* Ta3V2Mo3 (Immm), (010) surface, 11.2 Å film: r2SCAN electronic DOS in a window of about ±0.2 eV centered on the Fermi energy 0.904 states/eV per atom
* YKFr2Br6 (Fm-3m): PBEsol bulk modulus B_0 15 GPa
* Cd2MgSTe2 (P3m1), (11-20)-oriented surface, 11.0 Å film: HSE06 calculated bandgap energy 2.32 eV
* GaRbCs2F6 (Fm-3m), neutral Cs antisite on the Rb site (CsRb), 40-atom cell, from the pure elements: SevenNet-0 (machine-learned potential) ΔE_f 0.32 eV
* Al3Ni2Pt (P-3m1): r2SCAN cell volume per atom 12.7 Å3/atom
* IrLi3O4 (P-1): LAK largest local magnetic moment (spin contribution) 1.225 Bohr magnetons
* HfGa2Cd3O8 (Cm), neutral O vacancy defect (VO) (site 4 of 8), 28-atom cell: HSE06 calculated widest band gap in the vicinity of the Fermi level 2.481 eV, calculated gap between the highest occupied and lowest unoccupied levels 2.481 eV
* Pt2ZrS6 (C2/m), 2D sheet, 2 layers: rVV10 cleavage energy E_cl 0.43 J m⁻²
* LaYBi (P4/nmm), (100) surface, 9.2 Å film: LDA (remark: doubtful: it includes the strain energy of another functional's geometry) surface energy γ 1.10 J m⁻²
* Ir2SrGe2 (I4/mmm): HISS electronic DOS in a window of about ±0.4 eV centered on the Fermi energy 0.201 states/eV per atom
* Nb2TaSc3C6 (C2/m), (010)-oriented surface, 14.3 Å film: HSE06 (remark: doubtful: it includes the strain energy of another functional's geometry) surface energy γ 3.20 J m⁻²
* Be4KAs3 (P4/mmm), neutral Be vacancy defect (VBe), 32-atom cell: PBEsol+D3 (remark: doubtful) calculated widest band gap in the vicinity of the Fermi level 0.235 eV
* linzhiite (FeSi2), As substitutional on Si (AsSi), 1 in 16: PBEsol (remark: doubtful) total spin moment per cell 0.742 Bohr magnetons
* AlCu2Sc (Fm-3m), (110)-oriented surface, 6.5 Å film: AM05 electronic DOS in a window of about ±0.2 eV centered on the Fermi energy 0.561 states/eV per atom
* ZnAgSc4 (P4/mmm), (110)-oriented surface, 9.2 Å film: HSE06 (remark: doubtful: it includes the strain energy of another functional's geometry) surface energy γ 1.11 J m⁻²
* SnZn4Ag3Sr2 (P-4m2), neutral Sr vacancy defect (VSr), 30-atom cell: PBEsol (remark: doubtful: it relaxed to a cell whose proportions differ from the given one's by over 8%) electronic DOS in a window of about ±0.4 eV centered on the Fermi energy 0.420 states/eV per atom
* ordered Rb0.5K0.5GeH3 (Pm): LAK cell volume per atom 18.0 Å3/atom
* Pd3ScCa2, slab model of the (101) surface, about 10 Å thick (on the ordered crystal's own axes): MVS work function Φ 3.24 eV
* Pt2Ru3La8 (P-1), neutral Ru vacancy defect (VRu) (7-fold site), 26-atom cell: r2SCAN electronic DOS in a window of about ±0.4 eV centered on the Fermi energy 0.770 states/eV per atom
* Zn4Mg2GeO8 (I4/mmm): PBEsol electron band mass 0.25 m0
* NaLaC2O6 (Pmc21), Ba substituting for La, 1 in 4: r2SCAN lattice parameter along the a axis 5.196 angstrom, b-axis lattice constant 6.544 angstrom, unit-cell edge length c 7.317 angstrom, mean dopant–neighbour distance over the 13 closest atoms 2.871 angstrom, change in average atomic volume 3.938 %
* CaPtSiGe2 (I4mm), Sc substituting for Ca, 1 in 5: HSE06 electronic DOS in a window of about ±0.4 eV centered on the Fermi energy 0.259 states/eV per atom
* Ba2SiS4 (P21/m), neutral Ba vacancy (11-fold site), 28-atom cell: r²SCANh total spin moment per cell 2 Bohr magnetons, largest local magnetic moment (spin contribution) 0.283 Bohr magnetons
* Zn2CdRb2S4 (C2/m): PBEsol bulk modulus B_0 35 GPa